2H-aluminum nitride, point defect Ta_i by r2SCAN (remark: this charge state isn't settled) → Bader charge on Ta for defect charge state q = +2 1.15 e, Bader charge on Ta for defect charge state q = +1 0.49 e
amorphous In-Ga-Zn oxide (In:Ga:Zn = 3:2:1), O atom (bonded to 1 In and 2 Ga; 3.49 Å from the defect) at interstitial H (charge +1; as a hydroxyl; nearest metals Zn at 2.4 Å, Ga at 2.5 Å, In at 2.6 Å, In at 2.9 Å and Ga at 3.0 Å) by r2SCAN (remark: not checked against measurements; a learned potential made the glass; without the cell's charged background, about 0.2 eV higher per unit of positive charge; with the core hole its sign may differ) → initial-state O 1s core-level binding energy shift relative to the O average in the defect-free film 0.05 eV, initial-state O 1s core-level binding energy shift relative to the same atom in the defect-free structure 0.30 eV
atomic N adsorbed on Si-terminated MnP-type RhSi(011) (axes b < a < c) by rev-vdW-DF2 → net QTAIM charge on the adsorbate -1.63 e, ΔWF on adsorption, 1.58 nm² per adsorbate 0.04 eV, upper end of the adsorbate's harmonic vibrational spectrum 561 cm-1
amorphous mixed oxide of indium, gallium and zinc in the atomic proportions 1:3:2, O atom (bonded to 2 Ga and 2 Zn; to 2 Ga and 1 Zn without the defect; 3.16 Å from the defect) at an O vacancy (charge +2; the missing O was bonded to 2 In and 1 Zn; nearest metals In at 2.2 Å, In at 2.5 Å, Zn at 2.7 Å, Ga at 3.4 Å and Ga at 3.5 Å) by HSE06 on r²SCAN geometries (remark: such values missed their lab check; a learned potential made the glass; includes a lasting rearrangement of the glass) → ¹⁷O NMR quadrupolar coupling parameter C_Q 3.57 MHz
α-cristobalite SiO2(101) with 2.4 OSiMe3 and 2.4 OH per nm², C atom (in C3H6O; bonded to 3 H and C; one of 2 alike) of reacted acetone (turned into C4H9O (with CH3 from the slab, on Si)), coverage 0.61 per nm² by r²SCAN+rVV10 (remark: one of several forms of this termination; other products may be lower) → carbon–hydrogen bond length 1.09 angstrom, C–C bond length 1.52 angstrom, vertical offset Δz from the highest non-H atom of the pre-adsorption surface -1.2 angstrom
polar Pca2₁ phase of HfO2 with 3.12 cat.% Mg and compensating vacancies on 1.56% of O sites, (001) film at 0% biaxial strain, one quasi-random Hf31MgO63 cell, uniform polarization reversal through the tetragonal structure by r²SCAN+rVV10 (remark: this method missed its lab check; the tetragonal structure is distorted; real films switch at far lower fields) → intrinsic coercive field for forward switching, from the steepest slope of the energy path 17.2 MV/cm, theoretical intrinsic coercivity from the steepest slope of the polarization-reversal path, backward 15.4 MV/cm
protonolysis reaction IrF6(g) + N2H4(g) → Ir(NH2NH)F5(g) + HF(g) by ωB97X-D3(BJ) → activation entropy at 298 K and 1 bar (from separated reactants, quartet path) -125.1 J/(mol K), zero-point contribution to the activation enthalpy (from separated reactants, quartet path) -4.7 kJ/mol
vacant O site near the boundary between non-crystalline Al2O3 and non-crystalline SiO2, 2.6 Å into the amorphous Al2O3 from interface 1, at a site bonded to 3 Al by HSE06 (remark: one site in one model; one charge is only metastable; the glass itself may hold the carrier; not converged with the cell's size; this method missed its lab check; includes rebonding) → ΔQ (0/-2) 14.7 amu^½ Å
C49-titanium disilicide, (011) top surface, current along [100], single crystal with fully diffuse surfaces by r²SCAN + a Boltzmann size-effect model (remark: not checked against measurements; its bulk resistivity comes from a calculation that missed its lab check) → thin-film resistivity at 295 K and 5 nm thickness 31.2 micro-ohm cm, thin-film resistivity at 295 K and 10 nm thickness 23.0 micro-ohm cm, thin-film resistivity at 295 K and 20 nm thickness 18.4 micro-ohm cm
polar orthorhombic (Pca21) Hf0.5Zr0.5O2 with Y on 6.25% of the cation sites, Ce on 3.12% of the cation sites and compensating vacancies on 1.56% of the O sites, stress-free, one quasi-random Zr15Hf14Y2CeO63 cell, uniform polarization reversal through the tetragonal structure by r²SCAN+rVV10 (remark: not checked against measurements) → switching barrier Eb 46.9 meV per formula unit, energy of the switched state relative to the initial state, with the dopant sites unchanged 26.3 meV per formula unit, spontaneous polarization Ps (half the switched charge along c) 46.7 μC cm⁻²
ScNiGe (Pnma), r2SCAN structure, axes b < a < c by r2SCAN → areal ballistic conductance for transport normal to the (111) plane 0.515 ×10¹⁵ S/m²
SnF4(001), reaction Sn(OCH3)* + 3 F* → Sn vacancy + SnF3(OCH3)(g) at a top Sn atom (originally bonded to 6 F), 1.65 nm² cell by RPBE//r²SCAN+rVV10 (remark: not checked against measurements) → etch product desorption energy 1.45 eV